First-principles data

ZrAuAl (space group P63/mmc), -1.5% uniaxial strain along [11-20] by HSEsol → frequency of the lowest Γ-point optical mode (negative values denote imaginary frequencies) -128.4 cm^-1